Compound; Symmetry; Case; Functional; Theoretical electronic band gap [eV]
monoclinic GaZr2O; Cm, monoclinic; -; HSE; 0.00
rhombohedral Zn4Ni2Mn; R-3m, rhombohedral; -; HSE; 0.00
cubic Cu3LaB; Pm-3m, cubic; in the LaRh3B lattice; HSE; 0.00
tetragonal Zn2BeMgO4; I-42m, tetragonal; -; GGA-PBEsol; 2.17
monoclinic TiIn2Cl6; C2/m, monoclinic; -; rVV10; 1.23
hexagonal AuLa2Si3; P-6m2, hexagonal; -; HSE; 0.00
hexagonal Cu2SrMg; P63/mmc, hexagonal; in the MgLaCu2 lattice; optB88-vdW; 0.00
tetragonal BiAuOTe; P4/nmm, tetragonal; in the AgBiOTe lattice; HISS+SOC; 0.32